DFT results

crystal; space group; system; method; remark; result
CaFe2O(BO3)2; R32; -; r2SCAN+U and HSE06; -; "elastic stiffness C11 158 GPa; elastic stiffness C12 73.6 GPa; elastic stiffness C13 62.6 GPa; elastic stiffness C33 130 GPa; elastic stiffness C44 10.3 GPa; elastic stiffness C14 5.7 GPa"
CaPdTeO6; P-31c; -; r2SCAN meta-GGA; -; "one-dimensional rms displacement of Ca atoms at 298 K 0.081 Å; one-dimensional rms displacement of Pd atoms at 298 K 0.060 Å; one-dimensional rms displacement of Te atoms at 298 K 0.061 Å; one-dimensional rms displacement of O atoms at 298 K 0.083 Å"
KNaS2O7; P-1; -; r2SCAN meta-GGA; -; "conduction-band Fröhlich electron–phonon coupling constant 4.46; electron polaron binding energy 180 meV; electron polaron effective mass 1.8 m₀; Frohlich coupling strength for holes 19.5; average longitudinal optical (LO) phonon energy 38 meV"
KAsF6; R-3; -; HSE06 hybrid DFT; -; "electronic contribution to the dielectric constant 1.93; n 1.39; double refraction 0.011; electronic zero-frequency reflectivity R(0) 0.027; electronic part of the polarisability (αel) 6.25 Å³ per formula unit"
CaTaSbO6; P-31c; -; r2SCAN meta-GGA; -; "phonon free energy Fph(50 K) 69 meV atom⁻¹; phonon free energy Fph(100 K) 68 meV atom⁻¹; phonon free energy Fph(200 K) 59 meV atom⁻¹; phonon free energy Fph(298 K) 42 meV atom⁻¹; phonon free energy Fph(600 K) -42 meV atom⁻¹; phonon free energy Fph(1000 K) -210 meV atom⁻¹"
Sr4V4O11; Pm; -; r2SCAN+U; -; "nearest-neighbour V–O distance 1.81 Å; nearest-neighbour Sr–O distance 2.55 Å"
RbSmO2; R-3m; at 600 K; r2SCAN meta-GGA; -; "lattice component of thermal conductivity (κl) 2.9 W/mK; lattice thermal conductivity κ_pure of isotopically pure material 2.9 W/mK; lattice thermal conductivity at a crystallite size of 100 nm 2.5 W/mK; phonon thermal diffusivity 1.3 mm²/s; ρc_v 2.21 MJ/(m³ K); mode-heat-capacity-weighted average anharmonic linewidth as a percentage of frequency 5.3"
NbSb3O8; Pc; -; r2SCAN meta-GGA; -; "one-dimensional rms displacement of Nb atoms at 298 K 0.064 Å; one-dimensional rms displacement of Sb atoms at 298 K 0.077 Å; one-dimensional rms displacement of O atoms at 298 K 0.087 Å"
LaBiAl2O6; Imm2; -; r2SCAN meta-GGA; -; "Psp 51.8 μC/cm²; upper limit of the energy barrier to polarisation reversal 27.2 meV atom⁻¹; upper bound to the double-well depth of the polar distortion 27.2 meV atom⁻¹; upper bound on the theoretical polarization switching field 12.1 MV/cm; energy of the nonpolar reference structure relative to the polar phase 27.2 meV atom⁻¹"
Co(NH3)2Cl2; C2/m; -; r2SCAN+U+rVV10 and HSE06; -; "electronic contribution to the dielectric constant 2.90; ε_ion 2.23; n 1.70; double refraction 0.091; electronic zero-frequency reflectivity R(0) 0.067; electronic part of the polarisability (αel) 10.8 Å³ per formula unit"
Zr2TiNi4Sb4; I-42m; positive charge carriers (holes); HSE06 + spin-orbit coupling; -; "S (900 K, doping 1e+18 cm⁻³) 45 uV/K; S (900 K, doping 1e+19 cm⁻³) 390 uV/K; S (900 K, doping 1e+20 cm⁻³) 289 uV/K; S (900 K, doping 1e+21 cm⁻³) 139 uV/K"
Cu2Al2SeS3; C2; -; r2SCAN meta-GGA; -; "elastic stiffness C11 134 GPa; elastic stiffness C12 69.6 GPa; elastic stiffness C13 51.7 GPa; elastic stiffness C22 114 GPa; elastic stiffness C23 67.0 GPa; elastic stiffness C33 132 GPa"
Na2SrMg(PO4)2; C2/c; n-type conduction; HSE06 + spin-orbit coupling; -; "S (600 K, doping 1e+18 cm⁻³) -486 uV/K; S (600 K, doping 1e+19 cm⁻³) -290 uV/K; S (600 K, doping 1e+20 cm⁻³) -119 uV/K"
Sm2Sn2O7; Fd-3m; -; r2SCAN meta-GGA; -; highest longitudinal-optic (LO) polar mode frequency 680 1/cm
NbRhGe; Pnma; holes; HSE06 + spin-orbit coupling; -; "S (300 K, doping 1e+18 cm⁻³) 15 uV/K; S (300 K, doping 1e+19 cm⁻³) 15 uV/K; S (300 K, doping 1e+20 cm⁻³) 16 uV/K; S (300 K, doping 1e+21 cm⁻³) 13 uV/K"
Sr6Se5S; C2/m; at 300 K; r2SCAN+rVV10; -; "frequency at 50% cumulative lattice thermal conductivity for 100 nm grains 75 1/cm; frequency at 90% cumulative lattice thermal conductivity for 100 nm grains 120 1/cm"
Ba2CdWO6; C2/m; -; r2SCAN meta-GGA; -; "electronic contribution to the dielectric constant 4.45; ε_ion 23.2; n 2.11; double refraction 0.008; electronic zero-frequency reflectivity R(0) 0.127; electronic part of the polarisability (αel) 18.7 Å³ per formula unit"
PtSi2; Pnnm; -; r2SCAN meta-GGA; -; "maximum phonon frequency 454 1/cm; phonon band center 239 1/cm; Debye temperature ΘD based on the mean phonon frequency ⟨ω⟩ 458 K; largest phonon band gap 21 1/cm; vibrational zero-point energy 44.4 meV atom⁻¹; specific heat capacity at constant volume cV (T = 298 K) 0.262 kJ/(kg K)"
NaH6TeO6F; R3; -; r2SCAN+rVV10; without LO-TO splitting; highest optical phonon frequency at Γ 3248 1/cm
BaCe2MnS5; I4/mcm; -; r2SCAN and PBEsol+U; -; static dielectric constant κ 22
CoS2O6F2; P-3; -; r2SCAN+U+rVV10; -; specific heat capacity at constant volume cV (T = 298 K) 0.695 kJ/(kg K)
ScPSe2S2; P-1; -; r2SCAN+rVV10; -; "rms displacement u_rms of Se along [100] at T = 298 K 0.117 Å; Se rms displacement from equilibrium along b, ⟨u_b²⟩^(1/2), at 298 K 0.105 Å; square root of the c-axis mean-square displacement (MSD) of Se at 298 K 0.149 Å; rms displacement u_rms of S along [100] at T = 298 K 0.114 Å; S rms displacement from equilibrium along b, ⟨u_b²⟩^(1/2), at 298 K 0.142 Å; square root of the c-axis mean-square displacement (MSD) of S at 298 K 0.135 Å"
VO2F; Pnma; at 300 K; r2SCAN+rVV10; -; "lattice component of thermal conductivity (κl) 4.7 W/mK; lattice thermal conductivity κ_pure of isotopically pure material 4.7 W/mK; lattice thermal conductivity at a crystallite size of 100 nm 4.1 W/mK; phonon thermal diffusivity 1.8 mm²/s; ρc_v 2.56 MJ/(m³ K); mode-heat-capacity-weighted average anharmonic linewidth as a percentage of frequency 2.3"
NdHO; P4/nmm; -; r2SCAN meta-GGA; -; specific heat capacity at constant volume cV (T = 298 K) 0.305 kJ/(kg K)